Calculated properties

RuCo3 (P-3m1), (10-10) surface, 6.7 Å film
functional: DFT-PBEsol
workfunction: 4.88 eV

Al₂B₃As₃Sb₂(010) surface (Imm2), 5.6 Å film
functional: DFT (r2SCAN)
remark: doubtful: the cells may differ in a second way, such as a distortion that only some of them made, so their differences needn't come from the stated change
workfunction: 4.71 eV

ScRhAu₂(100) surface (I4̄m2), 6.1 Å film
functional: SG4
workfunction: 4.12 eV

HfMoN₂(100) surface (Pnma), 8.1 Å film
functional: HSE12s
remark: doubtful: the cell's symmetry or starting geometry may have kept it from a lower structure
workfunction: 4.52 eV

BaZrNb₂O₈(112̄0) surface (P3̄m1), 8.8 Å film
functional: r2SCAN+D3(BJ)-ATM
workfunction: 5.19 eV

Sc₄Te₄Se(110) surface (C2/m), 11.3 Å film
functional: DFT (LDA)
workfunction: 3.96 eV

AgInTiS₃(010) surface (Cmcm), 22.7 Å film
functional: r2SCAN+D3(BJ)-ATM
workfunction: 4.39 eV

GeSbTe3, sheet
functional: AM05
workfunction: 4.83 eV

Sc₅MnCu₄(110) surface (P4/mmm), 9.0 Å film
functional: BEEF-vdW
workfunction: 3.53 eV

VNbO₄(010) surface (Pbcn), 5.7 Å film
functional: WC
workfunction: 4.32 eV

LaAuAgGe₂(100) surface (I4̄m2), 6.5 Å film
functional: HISS
workfunction: 3.95 eV

IrB₃(112̄0) surface (P6₃/mmc), 5.8 Å film
functional: DFT-PBEsol
workfunction: 5.52 eV

RhNi₃(111) surface (Pm3̄m), 8.2 Å film
functional: vdW-DF-cx
workfunction: 4.98 eV

PtNi2, (010) film, about 11 Å thick, with Pd for the outermost Ni
functional: DFT (LDA)
workfunction: 5.68 eV

TiCo3 (I4/mmm), (100) surface, 7.1 Å film
functional: DFT (r2SCAN)
remark: doubtful
workfunction: 4.05 eV

CeO (Fm-3m), (001) surface, 12.3 Å film
functional: SCAN+rVV10
workfunction: 2.65 eV

cobalt(II) selenide (R3̄m), 2D form, 4 layers
functional: DFT (r2SCAN)
workfunction: 4.48 eV

La₃Ga₂Ge₄(110) surface (C2/m), 12.0 Å film
functional: HISS
workfunction: 3.53 eV

Ti₃Ni₃GeSi₂(101̄0) surface (P6̄2m), 15.8 Å film
functional: hybrid DFT (HSE06)
workfunction: 3.52 eV

CsRh₂As₂(101) surface (I4/mmm), 3.8 Å film
functional: TM
workfunction: 3.88 eV

HfMoSi₄(101) surface (P4/mmm), 12.0 Å film
functional: mBEEF
workfunction: 4.90 eV

Ti₂Ni₂Zn₃(0001) surface (R3̄m), 12.4 Å film
functional: DFT (LDA)
workfunction: 4.55 eV

Ti2NbRh3 (P4/mmm), (110) surface, 8.2 Å film
functional: hybrid DFT (HSE06)
workfunction: 4.24 eV

WNiSi, (001)-oriented slab, about 10 Å thick (on the ordered crystal's own axes), with Mo for the outermost W
functional: DFT-PBEsol
workfunction: 4.46 eV